Simulation summary

Formula & Space group & Theory & Result \\
\hline
Sr$_3$CaPt$_6$Cu$_2$ & R3m, #160 & PET-OMat-S (machine-learned potential) & isotropic aggregate V$_S$ 1.989 km/s; Debye temperature (elastic) 245.8 K \\
MgHgZnCdTe$_4$ & Cm, #8 & PBEsol & lowest zone-center optical phonon frequency (negative if imaginary) 23.96 cm^-1 \\